Within ωB97M-V//ωB97X-D3(BJ), gaseous HfCl2(dmp) (name: dichloro(3-dimethylaminopropyl)hafnium) (remark: not checked against measurements) is found to have an adiabatic ionization energy of 5.19 eV.

gaseous GaCl2(NH2) (name: amidodichlorogallium) was studied in PBE0-D3(BJ)//ωB97X-D3(BJ) (remark: not checked against measurements), where its adiabatic ionization energy equals 9.70 eV, its adiabatic electron affinity equals 1.17 eV and its anion vertical detachment energy equals 2.68 eV.

Within r²SCAN-D4//ωB97X-D3(BJ), gaseous GeCl3(NEtMe) (name: trichloro(ethylmethylamino)germane) (remark: not checked against measurements; the ion is at best metastable) is found to have an adiabatic ionization energy of 8.09 eV.

Within B2GP-PLYP-D3(BJ)//ωB97X-D3(BJ), gaseous V(NEtMe)2 (name: bis(ethylmethylamido)vanadium) (remark: not checked against measurements) is found to have an adiabatic ionization energy of 5.53 eV, an adiabatic electron affinity of 0.23 eV and an anion vertical detachment energy of 0.54 eV.

gaseous EtCp (name: ethylcyclopentadienyl radical) was studied in PBE0-D3(BJ)//ωB97X-D3(BJ) (remark: a ground state's spin is unsure), where its adiabatic ionization energy equals 7.82 eV.

Within PBE0-D3(BJ)//ωB97X-D3(BJ), gaseous Pd(OAc) (name: (acetato)palladium) (remark: not checked against measurements) is found to have an adiabatic ionization energy of 8.52 eV, an adiabatic electron affinity (the anion is rearranged) of 1.31 eV and an anion vertical detachment energy (the anion is rearranged) of 2.25 eV.

gaseous SnCl3(OtBu) (name: (tert-butoxo)trichlorotin) was studied in PBE0-D3(BJ)//ωB97X-D3(BJ) (remark: not checked against measurements; the ion is at best metastable), where its adiabatic ionization energy equals 9.33 eV.

gaseous AcOnBu (name: butyl acetate) was studied in PBE0-D3(BJ)//ωB97X-D3(BJ) (remark: not checked against measurements), where its adiabatic ionization energy (the cation is rearranged) equals 8.67 eV.

Within PBE0-D3(BJ)//ωB97X-D3(BJ), gaseous TiCl (name: titanium monochloride) (remark: not checked against measurements) is found to have an adiabatic ionization energy of 7.06 eV, a vertical electron affinity of 0.94 eV, an adiabatic electron affinity of 0.98 eV and an anion vertical detachment energy of 1.05 eV.

gaseous Mo(CO)5(N2) (name: pentacarbonyl(dinitrogen)molybdenum) was studied in r²SCAN-D4//ωB97X-D3(BJ) (remark: not checked against measurements), where its adiabatic ionization energy equals 8.44 eV, its vertical electron affinity equals 0.71 eV, its adiabatic electron affinity (the anion is in loosely held pieces) equals 1.29 eV and its anion vertical detachment energy (the anion is in loosely held pieces) equals 2.31 eV.

Within B2GP-PLYP-D3(BJ)//ωB97X-D3(BJ), gaseous VMe3 (name: trimethylvanadium) (remark: not checked against measurements) is found to have an adiabatic ionization energy (the cation is rearranged) of 6.49 eV, a vertical electron affinity of 0.72 eV, an adiabatic electron affinity of 1.03 eV and an anion vertical detachment energy of 1.21 eV.

gaseous CH2CHCH2CH2 was studied in ωB97M-V//ωB97X-D3(BJ) (remark: not checked against measurements), where its adiabatic ionization energy (the cation is rearranged) equals 6.56 eV.

gaseous BMe2(NMe2) (name: (dimethylamino)dimethylborane) was studied in r²SCAN-D4//ωB97X-D3(BJ) (remark: not checked against measurements), where its adiabatic ionization energy equals 8.07 eV.

Within B2GP-PLYP-D3(BJ)//ωB97X-D3(BJ), gaseous GeCl3(OSiH3) (name: trichloro(siloxy)germane) (remark: not checked against measurements; the ion is at best metastable) is found to have an adiabatic ionization energy of 10.47 eV.

gaseous HfCl3(SMe2) (name: trichloro(dimethyl sulfide)hafnium) was studied in ωB97M-V//ωB97X-D3(BJ) (remark: not checked against measurements), where its adiabatic ionization energy equals 5.76 eV.

gaseous BBr2BBr was studied in ωB97M-V//ωB97X-D3(BJ) (remark: not checked against measurements), where its adiabatic ionization energy equals 7.44 eV.